DFT results

Calculations on monoclinic V7S8 (C2/m, no. 12) with DFT-r2SCAN yield a formation energy from the elements of -1.3 eV per atom.